Calculations on free-standing GeO2(001) (α-PbO2-type parent phase, Pbcn, No. 60, thickness of 8 cation layers) (hkl relative to a 4.3 Å × 5.3 Å × 4.8 Å cell, unpassivated) with one-shot HSE06 on r²SCAN+rVV10 orbitals and geometries (remark: not checked against measurements; the k-mesh can miss a band edge) yield an ionisation energy (mean of both faces) of 8.80 eV, an electron affinity (mean of both faces) of 4.84 eV and a calculated band gap (counting any surface states) of 3.96 eV.

With PBEsol ΔSCF on r²SCAN+rVV10 geometries, we obtain for a Cl atom (bonded to 3 Ru of the surface) of reacted SiMeCl3 (split into CH3Cl2Si (on Ru) and Cl (on Ru)) on adsorbate-free Ru(0001) (0.99 nm⁻² coverage) (remark: not checked against measurements; other products may be lower) a core-level Cl 2p3/2 binding-energy shift (relative to Cl bonded to Si in gaseous SiMeCl3, after adding the adsorbate-free surface's work function) of -2.10 eV.